First-principles data

CaNiAs₂ (I4/mmm, tetragonal) was studied in r2SCAN, where its CIE L* equals 80, its colour parameter a* equals 3, its CIELAB yellow-blue coordinate b* equals 10 and its C* equals 10.